We ran r²SCAN on tetragonal TaNb5Sb2 in #115 and found that its calculated electronic band gap Eg with SOC included is 0.00 eV.

When tetragonal Sc2Ir5InSi2 in #127 is calculated with r²SCAN, the atomic volume is 15.7 Å³ per atom.

We ran HSE on monoclinic YbH2P2O7 in #15 and found that its calculated smallest direct band-gap energy Eg,dir is 2.43 eV, its calculated electronic band gap Eg with SOC included is 1.80 eV and its calculated SOC-corrected minimum direct gap is 1.80 eV.

When trigonal Sr2Pd9Sn4 in #164 is calculated with r²SCAN, the Bader partial charge averaged over Sr sites is 1.40 e, the Bader partial charge averaged over Pd sites is -0.53 e and the Bader partial charge averaged over Sn sites is 0.49 e.

When hexagonal PtZn2Ge in #194 is calculated with HSE, the calculated energy band gap is 0.00 eV.

When trigonal V4Al2CN in #164 is calculated with r²SCAN, the EFG tensor eigenvalue Vzz for Al is -3.51 ×10²¹ V/m², the asymmetry parameter of the electric field gradient at Al is 0.00, the Al NQCC (absolute value) is 12.4 MHz, the position of the highest-frequency peak in the aluminum NQR spectrum is 3.73 MHz, the EFG tensor eigenvalue Vzz for C is 0.17 ×10²¹ V/m² and the asymmetry parameter of the electric field gradient at C is 0.00.

When Tl5IBr4 in I4/mmm is calculated with r²SCAN+rVV10, the 6s-projected electron count per Tl site in the occupied bands is 2.0, the DOS-weighted average of E − E_VBM over occupied Tl 6s states is -4.39 eV, the 6p-projected electron count per Tl site in the occupied bands is 0.8, the 5p-projected electron count per I site in the occupied bands is 5.2, the DOS-weighted average of E − E_VBM over occupied I 5p states is -2.10 eV and the 4p-projected electron count per Br site in the occupied bands is 5.4.

We ran r²SCAN on MgIn2HfO6 in R3 and found that its effective mass of electrons is 0.35 m_e.

When LuPtAl in Pnma is calculated with r²SCAN, the N(EF) is 0.39 per eV per atom.

We ran r²SCAN + spin-orbit coupling on triclinic NaScGe2Cl8 in #2 and found that its VB spin splitting is 0.00 meV, its k-linear spin-splitting coefficient of the valence band is 0.00 eV Å, its conduction-band spin splitting is 0.00 meV and its linear spin-splitting coefficient of the conduction band is 0.00 eV Å.

When orthorhombic La2CuScS5 in #62 is calculated with r²SCAN, the average QTAIM atomic volume of La is 20.2 Å³, the average QTAIM atomic volume of Cu is 12.6 Å³, the average QTAIM atomic volume of Sc is 10.3 Å³ and the average QTAIM atomic volume of S is 25.7 Å³.

We ran r²SCAN on HfRuC in P-62m and found that its average QTAIM atomic volume of Hf is 11.4 Å³, its average QTAIM atomic volume of Ru is 14.8 Å³ and its average QTAIM atomic volume of C is 10.9 Å³.